Computed values

| Crystal | System | Theory | Remark | Result |
|---|---|---|---|---|
| amorphous ternary oxide containing indium and gallium in a mole ratio of 3 to 1 | O atom (neighbours In at 2.14 Å (which has 5 O), In at 2.19 Å (6 O), In at 2.28 Å (6 O)), defect-free quenched configuration #6, spectral broadening 1 eV, measured ZnO peak used as the energy calibration standard | LAK with a full core hole on r2SCAN geometries | such values missed their lab check; a learned potential made the glass | O K-edge onset energy (σ = 0.25 Mb) 531.08 eV; centroid energy of the O K-edge absorption spectrum between 528 and 548 eV 537.55 eV; oxygen K-edge absorption peak energy (1st of 2 peaks) 533.6 eV; energy position of oxygen K-edge XANES peak 2 of 2 537.5 eV |
| clean Cu(110) surface after addition of 8.4 Br/nm² | recoil ejection of Br from the surface, outward normal impulse on an outermost bromine atom bound to the surface via 2 copper neighbors, recoil energy 3.423 eV, one trajectory in a 0.72 nm² simulation cell at 0 K | r2SCAN molecular dynamics | may be off, as the trajectory didn't conserve energy well | pull-back force on Br at 21.04 fs 1.32 eV/Å; pull-back force on Br at 38.76 fs 1.29 eV/Å; pull-back force on Br at 63.13 fs 1.10 eV/Å; pull-back force on Br at 86.88 fs 0.87 eV/Å; pull-back force on Br at 120.6 fs 0.64 eV/Å; pull-back force on Br at 156.47 fs 0.30 eV/Å |
| amorphous ternary oxide containing indium and gallium in a mole ratio of 2 to 1 | 11 O atoms (those within 4 Å of the defect) at an O vacancy holding one H (charge +1; as H on metal; the missing O was bonded to 2 In and 1 Ga; nearest metals Ga at 1.9 Å, In at 2.1 Å, In at 2.2 Å, In at 3.4 Å and In at 3.6 Å) | r2SCAN meta-GGA | not checked against measurements; a learned potential made the glass; without the cell's charged background, about 0.2 eV higher per unit of positive charge | average defect-induced change in the initial-state O 1s binding energy of the same atoms 0.17 eV |
| a-InGaZnO (In:Ga:Zn = 1:3:6) | Zn atom (bonded to 4 O; 3.94 Å from the defect) at an O vacancy (charge 0; the missing O was bonded to 1 Ga and 2 Zn; nearest metals Zn at 1.3 Å, Ga at 1.6 Å, Ga at 2.8 Å, Zn at 2.9 Å and Zn at 3.4 Å) | r2SCAN meta-GGA | not checked against measurements; a learned potential made the glass; with the core hole its sign may differ | initial-state Zn 1s binding energy relative to the average for zinc in the defect-free film 0.29 eV; initial-state contribution to the Zn 1s binding energy shift, referenced to the same atom with no defect present 0.06 eV |
| bare GaN(10-10) | ordered monolayer of the thiol C12H10S (R-SH → RS* + H*, R = biphenyl-4-yl, H* on a surface anion) | optB88-vdW on rev-vdW-DF2 geometries | this kind of calculation missed its lab check | energetically most favorable coverage on a per-molecule basis (out of 2.43, 3.04 and 4.06) 2.43 molecules/nm² |
| *Al(CH3)3I + *Cu → *Al(CH3)2I + *Cu(CH3) on CuAl(001) (η2, Al/Cu-terminated, cell axes b < c < a) | - | optB88-vdW//rev-vdW-DF2 | the same calculation in rev-vdW-DF2 missed its lab check; the barrier may be too low, as DFT didn't follow the whole path | ETS − EIS, with the reactants adsorbed separately as the initial state 0.49 eV |
| a-InGaZnO (In:Ga:Zn = 2:1:3) | Zn atom (bonded to 4 O at 1.93 to 2.10 Å), melt-quench model no. 3, without defects | HSE06 on r2SCAN geometries | such values missed their lab check; a learned potential made the glass | ⁶⁷Zn NMR quadrupolar coupling parameter C_Q 18.6 MHz |
| tetragonal ZrO2 (P42/nmc) with Al at 12.5% of cation sites, vacancies on 3.12% of O sites for charge compensation, and the dopants clustered on neighbouring sites | supercell of Zr28Al4O62, σij = 0 for all components | r2SCAN meta-GGA | the same calculation in r2SCAN+rVV10 missed its lab check; the tetragonal cell is distorted, and is tetragonal only on average | mean static relative permittivity at constant strain 36.9; smallest principal component of the clamped static dielectric tensor 19.9; intermediate principal clamped static permittivity ε^S 35.8; maximum principal value of the clamped static dielectric tensor (constant strain) 55.0 |
| uncoated beta-Mo2N(001) | ordered monolayer of the amine C6H7N (R-NH2 → RNH2*, R = phenyl), coverage 3.69 molecules nm⁻², 2 per surface cell | rev-vdW-DF2 | r2SCAN+rVV10's magnetism here may be an artefact; a ring has leant over, and binds through its carbons | average number of bonds formed with the substrate 4 per molecule; mean N_ads–Mo_surf bond length 2.25 Å; mean C_ads–Mo_surf bond length 2.38 Å |
| bare cubic TaN(100), distorted | N atom (bonded to H, C and Si, and to Ta of the surface; one of 2 alike) of intact adsorbed SiH2(NHtBu)2, coverage 0.65 per nm² | r2SCAN ΔSCF on r2SCAN+rVV10 geometries | its lab check passed, but had no case like this; the thin slab distorts; the surface is metastable, as it has a lower form; the slab is probably too thin, so it may be 0.4 eV off | initial-state part of BE(N 1s) − BE(substrate N 1s) 0.12 eV |
| gallium-doped ZrO2 in the polar Pca2_1 phase, Ga on 12.5% of cation sites with compensating V_O on 3.12% of O sites | Zr28Ga4O62 SQS (one configuration), (111) film, in-plane strain 0% biaxial, single domain, long axis labelled 1, polarization axis labelled 3 with its sense taken from the fluorite parent | r2SCAN+rVV10 | the polar phase is strongly distorted | clamped-ion e33 0.43 C/m2; e33 − e33^(0), with e33^(0) the clamped-ion term -1.42 C/m2; clamped-ion elastic stiffness C33 427 GPa |
| (001) face of silicon (2×1 structure, rest of the surface covered with H) | band of the antisymmetric B-H stretch of BH2 bonded to two Si (one mode per cell) at the reacting site after the step BH3(g) → BH2* + H* (at neighbouring atoms of two dimers in one row (bare Si and bare Si)), cell covering 2.4 square nanometres | r2SCAN+rVV10 | the product may have lower forms | harmonic wavenumber 2645 cm⁻¹; anharmonic frequency (Morse estimate) 2545 cm⁻¹; harmonic wavenumber after deuteration (H → D) 1976 cm⁻¹ |